Simulation summary

(130)-oriented VBiBa2O6 surface (space group Cmc21, no. 36) / r2SCAN / surface energy per unit area 0.42 J/m^2
(10-12)-oriented CaTe surface (space group P63/mmc, no. 194) / r2SCAN / surface energy per unit area 0.55 J/m^2
(101)-oriented IrRuFeGe surface (space group P4/nmm, no. 129) / r2SCAN / surface energy per unit area 1.93 J/m^2
SrPoO3 (space group Pna21), (010) surface / r2SCAN / surface energy per unit area 0.64 J/m^2
ZrFe4Si2 (space group Pnnm), (021) surface / r2SCAN / surface energy per unit area 2.34 J/m^2
MgNiIr5CdB2 (space group Cmmm), (010) surface, no spin / r2SCAN+U / surface energy per unit area 1.86 J/m^2
(0001)-oriented PbSc2C surface (space group P63/mmc, no. 194) / r2SCAN / surface energy per unit area 1.51 J/m^2
(11-22)-oriented Fe3YSi2 surface (space group P6/mmm, no. 191) / r2SCAN / surface energy per unit area 2.19 J/m^2
(20-21)-oriented Ti2BP surface (space group P63/mmc, no. 194) / r2SCAN / surface energy per unit area 2.06 J/m^2
(10-11)-oriented CaCu5-type Ni5La surface / r2SCAN / surface energy per unit area 1.93 J/m^2
(001)-oriented CrTlGeSeS3 surface (space group P21/m, no. 11) / r2SCAN / surface energy per unit area 0.07 J/m^2
(100)-oriented SnCa2SrTe4 surface (space group Fmm2, no. 42) / r2SCAN / surface energy per unit area 0.30 J/m^2
(111)-oriented Ga16Y7Sb surface (space group Amm2, no. 38) / r2SCAN / surface energy per unit area 0.94 J/m^2
(100)-oriented Mo4TaHfMg13CuN20 surface (space group P21, no. 4) / r2SCAN / surface energy per unit area 1.23 J/m^2
(014)-oriented SnPbK2Br2Cl4 surface (space group P21/c, no. 14) / r2SCAN+rVV10 / surface energy per unit area 0.25 J/m^2
(221)-oriented Cu4Mg3LiSb4 surface (space group P-43m, no. 215) / r2SCAN / surface energy per unit area 1.04 J/m^2
(102)-oriented Bi2NiBa6 surface (space group Amm2, no. 38) / r2SCAN / surface energy per unit area 0.34 J/m^2
(201)-oriented BeF2 surface (space group Cm, no. 8) / r2SCAN+rVV10 / surface energy per unit area 0.46 J/m^2
ScAl7O12 (space group R3), (0001) surface / r2SCAN / surface energy per unit area 1.67 J/m^2
(11-1)-oriented InZn4Li7Si4S16 surface (space group P2, no. 3) / r2SCAN / surface energy per unit area 0.23 J/m^2
(310)-oriented Be5Cu9AgSi5Te20 surface (space group I-4, no. 82) / r2SCAN+rVV10 (remark: may be polar) / surface energy per unit area 0.57 J/m^2
(11-23)-oriented Sn3ScAg4Te8 surface (space group R-3m, no. 166) / r2SCAN / surface energy per unit area 0.34 J/m^2
(001)-oriented AgI surface (space group I4/mmm, no. 139) / r2SCAN+rVV10 / surface energy per unit area 0.13 J/m^2
(010)-oriented W3Ti surface (space group Immm, no. 71) / r2SCAN / surface energy per unit area 3.12 J/m^2
(012)-oriented NaTeO3F surface (space group P21/c, no. 14) / r2SCAN+rVV10 / surface energy per unit area 0.51 J/m^2
(110)-oriented MgK2Se2 surface (space group Ibam, no. 72) / r2SCAN+rVV10 / surface energy per unit area 0.37 J/m^2
Zr3Al (space group Pm-3n), (210) surface / r2SCAN / surface energy per unit area 1.75 J/m^2
CsZr4N5 (space group Cmmm), (100) surface / r2SCAN+rVV10 / surface energy per unit area 1.24 J/m^2
K2NbSe2 (space group R3m), (0001) surface / r2SCAN+rVV10 / surface energy per unit area 0.38 J/m^2
(11-24)-oriented PdPrSb surface (space group P63/mmc, no. 194) / r2SCAN / surface energy per unit area 0.96 J/m^2
(0001)-oriented Zr3C surface (space group R-3m, no. 166) / r2SCAN / surface energy per unit area 1.66 J/m^2
(100)-oriented WSnCs2N4 surface (space group Imm2, no. 44) / r2SCAN+rVV10 / surface energy per unit area 0.32 J/m^2